DFT results

- theta-alumina, V$_\text{Al}$, charge 0, spin 3/2, on the Al site with 4 O at a mean 1.77 Å, about C2 symmetry, nucleus: Al with 4 O at 1.75 to 1.79 Å, 3.4 Å from the atom with the most spin, mean of 2 alike: PBEsol on HSE06 geometries (remark: the ground state is unsure) quadrupole coupling constant C$_{Q}$(²⁷Al) -7.30 MHz, integrated spin magnetization in the atom's Voronoi volume -0.001 electrons